Compound & Case & Method & Remark & Principal ²⁷Al hyperfine coupling of smallest magnitude [MHz] & Aluminum-27 A-tensor principal value ranked second by magnitude [MHz] & Largest-magnitude principal component of A(²⁷Al) [MHz] \\
\hline
AlN & O substituting for N next to O substituting for N (O$_\text{N}$–O$_\text{N}$), charge -1, spin 1/2, about C1 symmetry, nucleus: Al with 1 O at 1.91 Å and 3 N at 1.93 to 1.98 Å, with the most spin & HSE & this charge is never the stable one; the isotropic part lacks core polarization & 193 & 193 & 239 \\
alpha-Al$_2$O$_3$ & Ni substituting for Al (Ni$_\text{Al}$), charge -1, spin 1, about C3 symmetry, nucleus: Al with 6 O at 1.86 to 1.98 Å, 3.49 Å from the atom with the most spin, mean of 3 alike & HSE & the isotropic part lacks core polarization & -0.15 & -0.33 & 1.18 \\